Calculated properties

Within r2SCAN+rVV10 on rescaled r2SCAN geometries, Ar at a vacancy trap on the Si sublattice of titanium monosilicide (Pnma, no. 62) (argon with 5 Ti and 2 Si in its coordination shell) (remark: not checked against measurements; the small cell strains the interstitial, raising its energy) is found to have an E_b of interstitial Ar to the vacancy (no ZPE, E_b > 0 for attraction) of 6.04 eV and an Ar–vacancy binding energy (relative to interstitial Ar, positive for attraction, with r2SCAN ZPE correction) of 6.05 eV.

Within r2SCAN+rVV10 on rescaled r2SCAN geometries, the Ar–vacancy complex in aluminum (Fm-3m, no. 225) (Ar coordinated by 12 Al) (remark: not checked against measurements; the small cell strains the interstitial, raising its energy) is found to have an E_b of interstitial Ar to the vacancy (no ZPE, E_b > 0 for attraction) of 3.85 eV and an Ar–vacancy binding energy (relative to interstitial Ar, positive for attraction, with r2SCAN ZPE correction) of 3.85 eV.

Ar at a vacancy trap on the N sublattice of hafnium mononitride (Fm-3m, no. 225) (argon with 6 Hf and 12 N in its coordination shell) was studied in RPBE on rescaled r2SCAN geometries (remark: not checked against measurements; the small cell strains the interstitial, raising its energy), where its E_b of interstitial Ar to the vacancy (no ZPE, E_b > 0 for attraction) equals 3.49 eV and its Ar–vacancy binding energy (relative to interstitial Ar, positive for attraction, with r2SCAN ZPE correction) equals 3.51 eV.

Within RPBE on rescaled r2SCAN geometries, Ar trapped at a vacancy of Al in CoAl (Pm-3m) (Ar next to 8 Co and 6 Al) (remark: not checked against measurements; run without spin, though r2SCAN would give the crystal moments; the small cell strains the interstitial, raising its energy) is found to have an E_b of interstitial Ar to the vacancy (no ZPE, E_b > 0 for attraction) of 6.42 eV and an Ar–vacancy binding energy (relative to interstitial Ar, positive for attraction, with r2SCAN ZPE correction) of 6.45 eV.

Within PBEsol on rescaled r2SCAN geometries, Ar at a vacancy trap on the Al sublattice of platinum dialuminide (Fm-3m, no. 225) (argon with 4 Pt and 6 Al in its coordination shell) (remark: not checked against measurements; the lowest interstitial has a host atom off its site, which may take a high barrier to reach; in the undisturbed crystal it would dissolve less, bind to vacancies much more strongly and perhaps move faster) is found to have an E_b of interstitial Ar to the vacancy (no ZPE, E_b > 0 for attraction) of 1.26 eV and an Ar–vacancy binding energy (relative to interstitial Ar, positive for attraction, with r2SCAN ZPE correction) of 1.26 eV.